Computed values

At the r2SCAN+rVV10 level, GaN(10$\bar{1}$0) terminated by one NH$_2$ per top Ga and one H per top N, after NH$_2$→Cl substitution of 6.1 per nm² (periodic surface cell, 0.99 nm² in area) (remark: from a provisional projection) shows an average Ga-N back-bond ICOHP before surface modification (bonds that stay intact, surface Ga that receives 1 added Cl) of -5.46 eV and a mean ICOHP per intact Ga–N back bond in the modified surface, surface Ga carrying 1 added Cl of -5.46 eV. At the BEEF-vdW on rescaled rev-vdW-DF2 geometries level, an adatom of chlorine on the (111)-oriented molybdenum surface (Cl at 1.9 at./nm², strongest binding site) (remark: the same calculation in rev-vdW-DF2 missed its lab check on pure metals) shows an energy of HCl(g) → adsorbed Cl + ½ H$_2$(g), negative if exothermic of -2.01 eV. According to DFT-r2SCAN, P on Si's site with added H near the interface of SiO2 on Si0.75Ge0.25(001) strained to Si (Si$_{0.75}$Ge$_{0.25}$ side of interface 1, d = 3.5 Å) (remark: one site in one model; the passivant doesn't stay bonded at the defect; not checked against measurements) has an energy change upon passivation, with atoms supplied by or released as H$_2$ molecules and the Fermi energy at the center of the Si$_{0.75}$Ge$_{0.25}$ bandgap (negative when exothermic) of 0.84 eV. According to DFT-PBEsol, randomly distributed substitutional Ni on Al sites in ScAl$_3$ (space group Pm$\bar{3}$m) (16% of Al sites, equivalent to 12.0 per 100 total lattice sites) has a ρ of 3.62 g/cm3 and a volumetric strain with respect to the ideal crystal with an equal number of sites (error bar of at least 0.5 percentage points) of -4.5 %. According to r2SCAN ΔSCF on r2SCAN+rVV10 geometries, a surface Ta atom (bonded to 10 Ta, and to Al of the adsorbate; level with the adsorbate-free surface's top heavy atom) beside the adsorbed product of the step AlCl3 → AlCl2* + Cl* on clean Ta(110) surface (areal coverage of 0.81 per square nanometer) (remark: its lab check passed, but had no case like this; the product may have lower forms) has a Ta 4f7/2 BE (vs. E$_F$, one-point calibration to experiment) of 21.73 eV, a Ta 4f7/2 core-level shift with respect to the substrate line of 0.16 eV, a ΔBE_initial(Ta 4f7/2) vs. substrate peak of 0.20 eV and a final-state (screening) contribution to the Ta 4f7/2 binding energy shift from the substrate line of -0.04 eV. At the HSE06 on r2SCAN+rVV10 geometries level, polar o-Hf$_{0.75}$Zr$_{0.25}$O$_2$ with 12.5% of the cations replaced by Gd and 3.12% of the O sites left vacant as compensation (stress-free, single Hf$_{21}$Zr$_7$Gd$_4$O$_{62}$ special quasirandom structure, lowest-barrier path found without constraints for polarization reversal in 32 formula units) (remark: 4f levels left out) shows a calculated band-gap energy (at the transition state) of 5.50 eV. According to DFT-r2SCAN, substitutional Ta on the Ni site at the Σ3 (112)[1$\bar{1}$0] symmetric tilt grain boundary of CsCl-type NiAl (solute at the most compressed Ni site of the GB, 1 atom per 0.80 nm²) (remark: not checked against measurements) has a bulk-to-segregation-site energy difference for the solute, substitutional in bulk NiAl as reference (negative = exothermic segregation) of 0.15 eV. At the ωB97M-V/SMD//B3LYP-D4 level, the aqueous cleavage of the Si-Si bond of Si(NH2)3-SiH3 (a cluster model of silicon-rich nitride) by water (+3 explicit H2O, pure H2O, associative) (remark: this method missed its lab check) shows a G(product complex) − G(separated reactants) at 25 °C of -125.9 kJ/mol. At the LAK on r2SCAN geometries level, an In atom (neighbours O at 2.08, 2.12, 2.13, 2.19 and 2.28 Å; nearest metal In at 3.29 Å; 4.27 Å from the defect) at an O vacancy with one H 2.6 Å away (charge 0; as H on metal; the missing O was bonded to 3 In and 1 Zn; the metals nearest to the vacant site are In at 1.8 Å, Zn at 1.9 Å, In at 2.2 Å, In at 2.7 Å and In at 3.4 Å) in a-In-Zn-O (cation ratio In:Zn = 2:1) (remark: not checked against measurements; a learned potential made the glass; the structure isn't a minimum in HSE06; it may ionize in a larger cell; the isotropic part lacks core polarization; this form is never the stable one in HSE06) shows an isotropic hyperfine interaction with the indium-115 nucleus of 85.0 MHz, a smallest-magnitude principal value of the ¹¹⁵In hyperfine tensor of 83.0 MHz, a ¹¹⁵In HFCC (intermediate-magnitude principal component) of 84.0 MHz and a ¹¹⁵In hyperfine interaction along the principal axis of strongest coupling of 88.0 MHz. According to DFT-PBEsol, polar o-Hf$_{0.5}$Zr$_{0.5}$O$_2$ with 3.12% of the cations replaced by Sr and 1.56% of the O sites left vacant as compensation ((111)-oriented film at 0% epitaxial strain, biaxial, one Zr$_{16}$Hf$_{15}$SrO$_{63}$ special quasirandom structure, uniform switching in which polar layers become spacers and vice versa) (remark: not checked against measurements) has an energy barrier to polarisation reversal, ΔE$_b$ of 55.6 meV per formula unit, a relative energy of the reversed state (initial state = 0, dopants not redistributed) of 20.1 meV per formula unit and a c-axis spontaneous polarization, half the polarization change on switching of 49.7 μC/cm². At the DFT-r2SCAN level, an Y$_{Hf}$-V$_{O}$ pair in ZrHfO$_4$ (space group Pc) (alloy with ordered site occupancies, energetically preferred defect structure taken separately for each charge) (remark: not checked against measurements) shows a V$_{rel}$ (q = -1, E$_F$ = VBM) of 5.2 Å^3, a relaxation volume (charge state -1, electron reservoir at the CBM) of 3.1 Å^3, a sensitivity of the defect formation energy to biaxial tensile strain in the (001) plane, charge state -1, electron chemical potential at the VBM of -101 meV/% and a formation energy change per unit tensile strain under [100] uniaxial stress, q = -1, E$_F$ at the valence band maximum of 0 meV/%. According to binary-encounter-Bethe (BEB) theory on G0W0 levels//ωB97X-D3(BJ), gaseous Ir(Me-amd)2 (name: bis(N,N'-dimethylacetamidinato)iridium) (remark: not checked against measurements) has a total electron ionization (EI) cross-section maximum of 43.4 Å² and an electron energy at the peak of the ionisation cross section of 70 eV. According to r2SCAN+rVV10//rev-vdW-DF2, the decomposition of adsorbed HCN to adsorbed CN and adsorbed H on silicon-terminated HfSi(210) (indexed with b < c < a) (remark: the same calculation in rev-vdW-DF2 missed its lab check) has a transition-state energy relative to the adsorbed reactant of 0.94 eV and a transition-state energy referenced to the vapor-phase reactant of -1.00 eV. According to DFT-r2SCAN, an In atom (bonded to 5 O; 3.61 Å from the defect) at interstitial H (charge +1; as a hydroxyl; nearest metals Ga at 2.4 Å, Zn at 2.4 Å, Zn at 2.7 Å, In at 3.0 Å and In at 3.2 Å) in amorphous In-Ga-Zn oxide (In:Ga:Zn = 3:1:1) (remark: such values missed their lab check, which had only other elements; a learned potential made the glass) has a C_Q (e²qQ/h) of ¹¹⁵In of -328 MHz and an asymmetry parameter of the nuclear quadrupole interaction of 0.36. At the DD-RSH-CAM level, K on Al's site in luzonite Ga3AlAs4 (space group P-43m) (an ordered alloy) shows a nearest-neighbor K-As distance (charge state +1) of 2.93 Å, a K displacement from the ideal lattice site, charge state +1 of 1.20 Å, a nearest-neighbor K-As distance (charge state -1) of 2.78 Å, a K displacement from the ideal lattice site, charge state -1 of 0.81 Å, a nearest-neighbor K-As distance (charge state -2) of 2.89 Å and a K displacement from the ideal lattice site, charge state -2 of 0.91 Å. According to r2SCAN+rVV10, a surface P atom (bonded to 3 In, and to O of the adsorbate; 0.2 Å below the adsorbate-free surface's top heavy atom; one of 2 alike) beside intact adsorbed RuO4 on bare InP(110) (coverage 0.68 per nm²) (remark: partly dissociated, with a bond stretched by over 18%; at best metastable, as a reacted form is lower) has a smallest bond length d(P–In) of 2.53 Å, a max. P-In bond distance of 2.59 Å and a substrate–adsorbate bond distance d(P–O) of 1.58 Å. At the rev-vdW-DF2 level, Se on S's site in free-standing monolayer GeS (puckered) (remark: a lower bound, as the guest's own compounds aren't counted; not checked against measurements) shows a zero-charge defect formation energy, germanium-rich growth conditions, solid Se as reference phase of -0.26 eV and a zero-charge defect formation energy, sulfur-rich growth conditions, solid Se as reference phase of 0.21 eV. According to RPBE//rev-vdW-DF2, SiH$_2$Cl adsorbed on Si-terminated IrSi(011) (axes b < a < c) carrying 19.1 preadsorbed Ir per nm² (slab area 1.57 × 10⁻¹⁴ cm² per cell) (remark: the same calculation in rev-vdW-DF2 missed its lab check on clean surfaces; an adsorbed state may be short-lived) has an E$_{form}$ (ref. SiH$_4$(g), HCl(g), H$_2$(g)) of -1.75 eV and a change in E$_{ads}$ with respect to the pristine surface (positive = less strongly bound) of -0.10 eV. According to PBEsol ΔSCF on r2SCAN geometries, an added Cl atom (bonded to 5 Ti at 2.31 to 2.40 Å; 0.8 Å into the electrode from the electrode's outer plane) at Cl on C's site (0.8 Å into the electrode from the electrode's outer plane) in a stack of monoclinic HfO$_2$(001) sandwiched between Ti$_3$AlC(001) electrodes (remark: atoms' shifts narrowly missed their lab check; one small model of the interface; includes a wider rearrangement of the stack; the stack's own moments are left out) has a Fermi-level-referenced Cl 2p3/2 binding energy (calibrated with one measured line) of 200.77 eV. According to r2SCAN on r2SCAN+rVV10 geometries, the reaction Si-C + CH3OH → Si-OCH3 + H-C of one molecule with one Si-C bond in a-SiBCN (8 at.% H, Si$_{28}$B$_{24}$N$_{54}$C$_8$H$_{10}$ supercell) (one representative site, d(Si–C) = 1.9 Å, attacked Si bound to 3 N + 1 C, leaving C to 2 B + 2 Si, ∠Si–C–X = 99°, 107°, 119°) (remark: the same calculation in r2SCAN+rVV10 missed its lab check on reaction energies; the glass is a bond-switching model; this glass's gap and easiest reactions may be those of defects) has a reaction energy ΔE referenced to the isolated molecule and the bare glass, negative if favorable of 4.57 eV. According to LAK with a full core hole on r2SCAN geometries, an O atom (of a hydroxyl; neighbours Zn at 2.06 Å (which has 4 O), In at 2.23 Å (5 O), In at 2.42 Å (6 O); H at 0.978 Å; 0.98 Å from the defect) at interstitial H (charge +1; as a hydroxyl; nearest metals Zn at 2.5 Å, In at 2.7 Å, In at 2.8 Å, In at 3.2 Å and In at 3.2 Å) in amorphous In-Ga-Zn oxide (In:Ga:Zn = 2:1:1) (1 eV broadening, energy scale calibrated to ZnO's measured peak) (remark: such values missed their lab check; a learned potential made the glass) has an O K-edge XANES onset energy at σ = 0.25 Mb of 533.26 eV, a centroid energy of the O K-edge absorption spectrum between 528 and 548 eV of 539.09 eV and an O K-edge NEXAFS peak energy (sole peak) of 536.7 eV. According to DFT-HSE06, Se$_{O}$ in monoclinic HfO$_2$ (space group P2$_1$/c) (charge -1, spin 1/2, on the O site with 3 Hf at a mean 2.08 Å, about C1 symmetry, nucleus: Hf with 7 O at 2.05 to 2.27 Å, 5.53 Å from the atom with the most spin) (remark: hardly checked against measurements for such a metal; the orbital term is left out, and may be large; the isotropic part lacks core polarization) has an isotropic hyperfine coupling constant of ¹⁷⁷Hf of 10.7 MHz and an axial part (A∥ − A$_{iso}$)/2 of the ¹⁷⁷Hf hyperfine tensor of -0.28 MHz. According to r2SCAN + T-matrix and Boltzmann transport, Sr$_{Si}$ in zinc-blende GeSi (ordered structural model, charge-neutral, strontium displaced from the lattice site on relaxation, like an interstitial with an adjacent vacancy) (remark: this method missed its lab check; rough, as its electronic state depends on the k-points; the real, disordered material conducts heat much less well; rough, as an atom is too loosely held to be harmonic; sensitive to a small gap between the defect's levels) has a defect concentration for a 10% reduction in lattice thermal conductivity at room temperature of 1.1e+18 per cm³ and a defect concentration for a 50% reduction in lattice thermal conductivity at room temperature of 1.5e+19 per cm³. According to DFT-r2SCAN, NbAl3 (space group I4/mmm) (D022 structure, in tension along [111], other stresses relaxed) (remark: past the first instability in r2SCAN) has a volumetric strain at a tensile strain of 15% of 10.4 %, a volumetric strain at a tensile strain of 17.5% of 11.9 %, a volumetric strain at a tensile strain of 20% of 13.4 %, a volumetric strain at a tensile strain of 22.5% of 14.7 %, a volumetric strain at a tensile strain of 25% of 16.3 % and a volumetric strain at a tensile strain of 27.5% of 17.6 %.